tantalum diarsenide (TaAs2) (space group C2/m), neutral As vacancy (V_{As}) (8-fold site), 36-atom cell, Ta-rich by r2SCAN+D3(BJ) → formation enthalpy 2.46 eV
Ta2CN (space group P-6m2), neutral B in an interstitial position (B_{i}), 32-atom cell, from the pure elements by HSE06 (remark: doubtful: it includes the strain energy of another functional's geometry) → formation enthalpy -2.28 eV